HSE12s predicts that KCaBiI6 (11-20) (P312) (t_film = 7.9 Å) has an ionisation energy of 7.01 eV.

r2SCAN gives a Sn_Pb center in a sheet of lead iodide (site fraction 1/12) an ionisation energy of 6.33 eV.

PBEsol predicts that RbCuO2 (100) (Cmcm) (t_film = 4.9 Å) has an ionisation energy of 2.96 eV.

r2SCAN predicts that ordered InAs0.5Sb0.5 (110) (I-42d) (t_film = 13.4 Å) has an ionisation energy of 4.91 eV.

PBEsol gives SrMgSn (001) (Pnma) (t_film = 13.1 Å) an ionisation energy of 2.48 eV.

PBEsol predicts that In4GaP4Sb (010) (Imm2) (t_film = 4.2 Å) has an ionisation energy of 4.61 eV.

LDA predicts that a Te_Se^{×} center (next to 3 Mo) in a sheet of WMo2Se3Te3 (27-atom simulation cell) (remark: doubtful) has an ionisation energy of 5.15 eV.

WC predicts that Sr2HfBiO6 (010) (P2_1/c) (t_film = 11.9 Å) has an ionisation energy of 5.13 eV.

TASK predicts that Sr2SnO2S2 (010) (C2/m) (t_film = 9.5 Å) has an ionisation energy of 3.54 eV.

r2SCAN+rVV10 predicts that a 2D slab of PbSnSSe (Pm) (number of layers: 1) (remark: doubtful) has an ionisation energy of 5.17 eV.

HSE06 gives BaSrMgAs2 (110) (Cmc2_1) (t_film = 13.1 Å) an ionisation energy of 3.10 eV.

PBEsol gives SnGe2 (110) (Imma) (hydrogen-terminated film, 6.0 Å thick) an ionisation energy of 5.07 eV.

HSE06 predicts that neptunium triiodide (0001) (P6_3/m) (t_film = 9.1 Å) (remark: not the ground state) has an ionisation energy of 6.51 eV.

HSE06 predicts that a Cl_S center (next to 2 Hf and 1 Zr) in a sheet of HfZrTiS6 (3.33% Cl substitution) has an ionisation energy of 6.29 eV.

r2SCAN+D3(BJ) gives a 2D slab of beta-indium monoselenide (2 layers thick) an ionisation energy of 5.93 eV.

PBEsol predicts that the (100) surface of AgBGeO4 (I-4) (12.1 Å film) has an ionisation energy of 5.32 eV.

HSE12 gives a (100) film of EuTiO3Cl (about 9 Å thick, with Se for the outermost O) an ionisation energy of 7.01 eV.

WC gives scandium niobate (010) (C2/c) (t_film = 15.7 Å) (remark: doubtful: the cells may differ in a second way, such as a distortion that only some of them made, so their differences needn't come from the stated change) an ionisation energy of 6.62 eV.

r2SCAN+D4 gives cuprous oxide (311) (Pn-3m) (t_film = 6.4 Å) an ionisation energy of 4.79 eV. In the lab, Cu2O (Pn-3m) shows an ionisation energy of 5.15 eV (photoemission threshold).

HSE06 gives In2GaAs2Sb (100) (I-4m2) (t_film = 8.6 Å) an ionisation energy of 4.94 eV.

TASK predicts that a slab cut parallel to the (001) plane of ScSe2 (ca. 10 Å thick, outermost selenium exchanged for sulfur) has an ionisation energy of 5.87 eV.

HSE06 gives ordered Mg0.25Zn0.75O (110) (Cmcm) (t_film = 11.0 Å) an ionisation energy of 6.35 eV.

r2SCAN+D3(BJ)-ATM gives ordered Hg0.5Zn0.5S (010) (Pmc2_1) (t_film = 6.9 Å) an ionisation energy of 5.90 eV.

PBEsol predicts that Cs2SiH6 (11-20) (P-3m1) (t_film = 5.7 Å) has an ionisation energy of 3.40 eV.